DFT results

Calculations on the N-vacancy pair (N_O–V_O) in monoclinic zirconium(IV) oxide (charge 0, spin 1/2, on the O site with 4 Zr at a mean 2.21 Å and the O site with 3 Zr at a mean 2.09 Å, about C1 symmetry, nucleus: Zr with 7 O at 2.06 to 2.28 Å, 3.39 Å from the atom with the most spin) with r2SCAN on HSE06 geometries (remark: hardly checked against measurements for such a metal; the orbital term is left out, and may be large; the isotropic part lacks core polarization; in a test radical the isotropic part was over 25% off the all-electron value) yield an axial ⁹¹Zr hyperfine coupling b (A∥ = a + 2b) of -0.42 MHz.